DFT results

Calculations on the point defect $\mathrm{C_{Si}}$ in O$_{66.67}$Si$_{33.33}$ glass (average over sites) with HSE (remark: this method failed its lab check; a learned potential made the glass; HSE06 spreads holes too much in silica) yield a defect U_eff, charge state -1 of -0.76 eV.
Calculations on the point defect $\mathrm{O_{i}}$ in O$_{66.67}$Zr$_{33.33}$ glass (average over sites) with HSE (remark: this method failed its lab check; a learned potential made the glass) yield a defect U_eff, charge state 0 of 1.14 eV and a defect U_eff, charge state -1 of -0.98 eV.
Calculations on the point defect $\mathrm{Re_{Si}}$ in O$_{63.64}$La$_{18.18}$Si$_{18.18}$ glass (average over sites) with HSE (remark: this method failed its lab check; a learned potential made the glass) yield a defect U_eff, charge state +2 of 0.99 eV, a defect U_eff, charge state +1 of 0.60 eV and a defect U_eff, charge state 0 of 0.77 eV.
With HSE, we obtain for S on O's site in amorphous Nb2O5 (mean over sites) (remark: this method failed its lab check; a learned potential made the glass) a defect U_eff, charge state +1 of -1.38 eV and a defect U_eff, charge state 0 of 2.08 eV.
With HSE, we obtain for Nb on Al's site in amorphous AlN (mean over sites) (remark: this method failed its lab check in oxides; a learned potential made the glass) a defect U_eff, charge state +1 of 0.89 eV and a defect U_eff, charge state 0 of 0.86 eV.
With HSE, we obtain for the point defect $\mathrm{Cu_{i}}$ in O$_{60}$Y$_{40}$ glass (average over sites) (remark: this method failed its lab check; a learned potential made the glass) a defect U_eff, charge state +2 of 1.30 eV, a defect U_eff, charge state +1 of 2.56 eV and a defect U_eff, charge state 0 of -0.59 eV.
With HSE, we obtain for the point defect $\mathrm{As_{Al}}$ in O$_{60}$La$_{20}$Al$_{20}$ glass (average over sites) (remark: this method failed its lab check; a learned potential made the glass) a defect U_eff, charge state +1 of -1.62 eV and a defect U_eff, charge state 0 of 2.80 eV.
With HSE, we obtain for the point defect $\mathrm{Mo_{Ga}}$ in O$_{60}$Ga$_{40}$ glass (average over sites) (remark: this method failed its lab check; a learned potential made the glass) a defect U_eff, charge state +2 of 0.79 eV, a defect U_eff, charge state +1 of 0.88 eV and a defect U_eff, charge state 0 of 1.28 eV.
Calculations on the point defect $\mathrm{C_{O}}$ in O$_{60}$In$_{40}$ glass (average over sites) with HSE (remark: this method failed its lab check; a learned potential made the glass; only 3 of 6 sites gave a value) yield a defect U_eff, charge state -1 of -0.77 eV.
With HSE, we obtain for the point defect $\mathrm{P_{Al}}$ in O$_{62.5}$Al$_{25}$Hf$_{12.5}$ glass (average over sites) (remark: this method failed its lab check; a learned potential made the glass) a defect U_eff, charge state +1 of -2.04 eV and a defect U_eff, charge state 0 of 2.60 eV.
With HSE, we obtain for holes trapped by the film itself in amorphous Al2O3 (mean over sites) (remark: this method failed its lab check; a learned potential made the glass) a defect U_eff, charge state +1 of 0.33 eV.
With HSE, we obtain for the point defect $\mathrm{C_{O}}$ in O$_{60}$Sr$_{20}$Ti$_{20}$ glass (average over sites) (remark: this method failed its lab check; a learned potential made the glass) a defect U_eff, charge state +1 of 0.32 eV, a defect U_eff, charge state 0 of 0.36 eV and a defect U_eff, charge state -1 of -0.35 eV.
With HSE, we obtain for the point defect $\mathrm{O_{i}}$ in O$_{71.43}$Ta$_{28.57}$ glass (average over sites) (remark: this method failed its lab check; a learned potential made the glass) a defect U_eff, charge state 0 of 0.59 eV and a defect U_eff, charge state -1 of -0.83 eV.
With HSE, we obtain for the point defect $\mathrm{Ti_{Si}}$ in O$_{45.45}$Si$_{36.36}$N$_{18.18}$ glass (average over sites) (remark: this method failed its lab check in oxides; a learned potential made the glass; HSE06 spreads holes too much in silica) a defect U_eff, charge state -1 of 1.37 eV.